Compound, Space group, System, Theory, Remark, Result
Ag3Cu3Sn2, Pmm2, at 5 GPa, PBEsol, -, D(E) averaged from about 0.2 eV below to about 0.2 eV above EF 0.263 states/eV per atom
monoclinic ZnMgAs₂O₇, "C2, #5", "C2 ordered phase, 33% dissimilar pairs", PBE+D4, doubtful: it includes the strain energy of another functional's geometry, energy measured from that of the C2 ordering with an unlike-pair fraction of 100% 2.913 meV per atom
tetragonal Ti₂PbCaO₆, "P4/mmm, #123", -, LDA, -, computed Eg^dir 2.051 eV
hexagonal AuSrAs, "P6₃/mmc, #194", +1.5% isotropic strain within the (10-10) plane, vdW-DF-C09, without LO-TO splitting, highest optical phonon frequency at Γ 171 cm^-1